Calculated properties

Calculations on neutral antisite tin on the selenium sublattice (next to 6 Sn) in CdSn3Se4 (No. 166) (supercell of 32 atoms) with HSE06 yield a theoretical gap between filled and empty levels of 0.000 eV.

Calculations on substitutional gallium on the iron site in Fe3Sn (No. 194) (on 1 of 18 sublattice sites) with PBEsol+DMFT yield a largest lasting moment of a d shell in the paramagnet of 1.766 μB and a largest instantaneous moment of a d shell of 2.300 μB.